Simulation summary

r²SCAN-D4//PBE0-D3(BJ) gives the gas-phase reaction TiCp2Cl2 + H2O → TiCp2Cl(OH) + HCl (remark: not checked against measurements) a reaction enthalpy at 298 K of 37.8 kJ/mol.